First-principles data

At the PET-OMat-S (machine-learned potential) level, RuPt2Ni2Al5 (space group P4mm) shows a K0 of 174 GPa.